With r²SCAN+rVV10, we obtain for one Cs atom on free-standing monolayer GaS with one S vacancy in the upper face (where it lands from above) a QTAIM charge of Cs of 0.88 e, a Cs magnetic moment (Hirshfeld) of 0.02 μB, a net spin magnetization of 1 μB, a minimum Cs–S separation of 3.64 Å and a minimum Cs–Ga separation of 3.79 Å.